First-principles data

rhombohedral CsGeCl<sub>3</sub>, biaxial ε<sub>∥</sub> = +1.5%, (0001) plane; HSE06@PBE; computed lowest direct band-gap energy E<sub>dir</sub> 2.912 eV
HfV3N4 (space group P4/mmm), on the lattice of HfTi3N4; optB88-vdW (remark: doubtful); density of electronic states g(E) within roughly 0.2 eV on either side of the Fermi level 0.890 states/eV per atom; spin polarization ratio near the Fermi energy 21.71 %; maximum spin magnetic moment on a single atom 0.880 μB
PdAg<sub>2</sub> (space group Immm, no. 71), at a pressure of 3 GPa; PBE; maximum distance from Ag to its first-shell neighbors 2.879 Å; change in cell volume -2.443 %
In<sub>2</sub>S (space group Pn-3m, no. 224); PET-OMAD-S (machine-learned potential); mean atomic volume 36.7 Å^3/atom